Computed values

## In-Ga-Zn oxide (amorphous, 4:1:1 metal atomic ratio), O atom (of a hydroxyl; neighbours In at 2.14 Å (which has 6 O), In at 2.21 Å (5 O); H at 0.985 Å; 0.99 Å from the defect) at interstitial H (charge -1; as a hydroxyl; nearest metals In at 2.6 Å, In at 2.7 Å, In at 2.7 Å, In at 3.0 Å and In at 3.1 Å)
LAK on r²SCAN geometries results
remark: such values missed their lab check; a learned potential made the glass; it may ionize in a larger cell; metals trap two of the electrons, and in HSE06 such forms are almost never as stable as charge +1
quadrupole coupling C_Q of ¹⁷O: -5.04 MHz
field-gradient asymmetry η: 0.57

## amorphous In-Zn-O with In:Zn = 1:3, O atom (bonded to 2 In and 2 Zn; to 1 In and 3 Zn without the defect; 3.61 Å from the defect) at interstitial H (charge +1; as a hydroxyl; nearest metals Zn at 2.4 Å, Zn at 2.4 Å, Zn at 2.5 Å, Zn at 2.5 Å and In at 3.0 Å)
LAK on r²SCAN geometries results
remark: such values missed their lab check; a learned potential made the glass; includes a lasting rearrangement of the glass
quadrupole coupling C_Q of ¹⁷O: 4.46 MHz